Calculated properties

We ran SCAN on CoAg (space group Amm2) and found that its density of states within about 0.4 eV of the Fermi level is 0.590 states/eV per atom, its spin polarisation near the Fermi level is -52.98 % and its largest spin moment on one atom is 1.987 μB.
When Fe7IrMnNi5 (space group P4mm) is calculated with r2SCAN, the density of states within about 0.4 eV of the Fermi level is 0.643 states/eV per atom, the spin polarisation near the Fermi level is -28.54 % and the largest spin moment on one atom is 3.013 μB.
We ran rev-vdW-DF2 on Ni8GeSi3 (space group Imm2) (external pressure of 4 GPa) and found that its density of states within about 0.4 eV of the Fermi level is 0.496 states/eV per atom.
We ran PBE on Ta2NbCN2 (space group Imm2) ((001)-plane biaxial strain: -2%) and found that its density of states within about 0.4 eV of the Fermi level is 0.237 states/eV per atom, its energy relative to the unstrained cell is 18.04 meV/atom and its mean in-plane stress, positive in tension is -12.41 GPa.
We ran LDA on Co3NiSi8 (space group C2/m) (+1% strain along the [010] axis, no transverse cell relaxation) and found that its density of states within about 0.4 eV of the Fermi level is 0.289 states/eV per atom.
We ran PBE+D3(BJ) on TiMo2PtS8 (space group P3m1) (+2% biaxial strain parallel to (0001), zero out-of-plane strain) and found that its density of states within about 0.4 eV of the Fermi level is 0.320 states/eV per atom, its energy relative to the unstrained cell is 8.601 meV/atom and its mean in-plane stress, positive in tension is 3.908 GPa.
When KCeTiO4 (space group P4/nmm) is calculated with PBEsol (remark: doubtful), the density of states within about 0.4 eV of the Fermi level is 0.671 states/eV per atom and the spin polarisation near the Fermi level is 74.10 %.
When Ir5CoAl6 (space group Cmmm) (under uniaxial strain of +1% in the [100] direction) is calculated with PBE, the density of states within about 0.4 eV of the Fermi level is 0.252 states/eV per atom, the spin polarisation near the Fermi level is 24.85 %, the largest spin moment on one atom is 0.670 μB, the energy relative to the unstrained cell is 1.221 meV/atom and the uniaxial stress, positive in tension is 2.932 GPa.
We ran r2SCAN on PtBiSb (space group R3) (-1% biaxial strain in the (0001) plane) and found that its density of states within about 0.4 eV of the Fermi level is 0.232 states/eV per atom, its energy relative to the unstrained cell is 2.275 meV/atom and its mean in-plane stress, positive in tension is -1.597 GPa.
We ran r2SCAN on Ta2Nb4C3N3 (space group P3m1) and found that its density of states within about 0.4 eV of the Fermi level is 0.375 states/eV per atom.
When Pb2SnNb3O9 (space group P-3m1) (-0.8% biaxial strain in the (0001) plane) is calculated with r2SCAN, the density of states within about 0.4 eV of the Fermi level is 0.359 states/eV per atom, the energy relative to the unstrained cell is 0.355 meV/atom and the mean in-plane stress, positive in tension is -0.522 GPa.
We ran r2SCAN on TlTi5S8 (space group C2/m) and found that its density of states within about 0.4 eV of the Fermi level is 0.603 states/eV per atom.